Task: estimate the rev-vdW-DF2 result for the loss of one O atom from adsorbed CH2CHCH2O to the Ru(0001) surface, leaving CH2CHCH2* and O* (remark: not checked against measurements).
Answer: reaction energy for separately adsorbed reactants and products -0.97 eV